| Compound | Symmetry | Theory | net magnetic moment μ [Bohr magnetons per atom] |
|---|---|---|---|
| B2 Fe1 O6 Sn1 | P-1 | PBE+U | 0.40 |